First-principles data

trigonal Zr3Ge2C2 (P-3m1) / r2SCAN / formation enthalpy: -0.7 eV/atom